{"compound": "α-cristobalite SiO2(101) with 4.9 single silanols per nm²", "system": "band of the Si-O stretch of OH bonded to Si (mixed with the motion of the slab's own bonds; the higher in wavenumber of 2 such; 2 modes per cell) at the reacting site after the step O-H* + SiMe2(NMe2)2 → O-SiMe(NMe2)2* + CH4, 1.6 nm² cell", "method": "r²SCAN+rVV10", "remark": "such values missed their lab check in r2SCAN+rVV10; the product may have lower forms", "harmonic vibrational frequency (intensity-weighted average) [cm⁻¹]": 964, "vibrational wavenumber in the harmonic approximation with hydrogen exchanged for deuterium [cm⁻¹]": 945}
{"compound": "bare GaN (10-10) substrate", "system": "surface Ga atom (bonded to 3 N, and to Cl of the adsorbate; 0.1 Å above the adsorbate-free surface's top heavy atom) beside reacted Cl2 (split into Cl (on N) and Cl (on Ga)), areal coverage of 1.01 per square nanometer", "method": "r²SCAN ΔSCF on r²SCAN+rVV10 geometries", "remark": "its lab check passed, but had no case like this; other products may be lower", "XPS chemical shift of Ga 2p3/2 from the substrate component [eV]": 0.74, "ΔBE_initial(Ga 2p3/2) vs. substrate peak [eV]": 0.50, "Ga 2p3/2 XPS shift due to final-state effects, measured from the substrate's own peak [eV]": 0.24}